Formula; Space group; System; Method; Result
SnPbS2; P4/mmm; +4.5% shear strain between [110] and [001]; r²SCAN; "total energy per atom referenced to zero strain 3.280 meV atom⁻¹; σ_shear 0.911 GPa"
ScSnSe2I; I-4m2; +1% uniaxial strain along [001]; revPBE; "total energy per atom referenced to zero strain 0.537 meV atom⁻¹; axial stress under uniaxial loading (tensile positive) 0.497 GPa"
CsGa7; R-3m; +1% uniaxial strain along [0001]; PET-OMat-S (machine-learned potential); "total energy per atom referenced to zero strain 0.522 meV atom⁻¹; axial stress under uniaxial loading (tensile positive) 0.653 GPa"
GeSi2; I-4m2; +2% uniaxial strain along [001]; PET-OMAD-S (machine-learned potential); "total energy per atom referenced to zero strain 2.364 meV atom⁻¹; axial stress under uniaxial loading (tensile positive) 1.883 GPa"